DFT results

Formula	Space group	Case	Method	Result
Sb4Te3	R-3m	Se substituting for Te (3-fold site), 1 in 12	r²SCAN	substitution energy -0.15 eV
Al6GaInP4As4	Imm2	-	GFN1-xTB (tight binding)	volume 22.1 Å³/atom
CaSnN2	I-42d	neutral N vacancy, 32-atom cell, from the pure elements	r²SCAN	defect formation energy 1.96 eV
C15 Cr2Ti	-	Hf substituting for Cr, 1 of 16 replaced	r²SCAN	lattice constant a 6.897 Å; mean distance from the doped site to its 6 nearest neighbours 2.560 Å; change in volume per atom 3.278 %